Computed values

[r2SCAN+U] terbium iron garnet (Ia-3d): bulk modulus B0 = 168 GPa
[r2SCAN+rVV10] BiIn3Te2 (I4/mmm): volumetric mass density = 7.50 g/cm^3, formation energy with respect to competing phases = 31 meV per atom, cohesive energy = 2.84 eV/atom, DOS at EF = 0.34 per eV per atom
[r2SCAN+rVV10] Rb3GeSe3 (C2/c): shear modulus G = 12 GPa, Young's modulus E = 28 GPa
[r²SCAN] magnesium orthovanadate (R-3m): net magnetic moment μ = 0.00 μ_B/atom
[r2SCAN+rVV10] Tl2S (R3): S vacancy formation energy E_vac at the surface = 2.11 eV
[r²SCAN] Zr3Si2 (P4/mbm): mean E_vac for a set of vacancies = 2.53 eV
[HSE] pyrochlore lanthanum hafnate: calculated band gap Eg = 6.00 eV; vs experiment: La2Hf2O7 (Fd-3m): band gap = 5.6 eV (film, photoconductivity)
[r²SCAN] Y16Zn7PdS32 (100) (P-43m): E_surf = 0.60 J/m2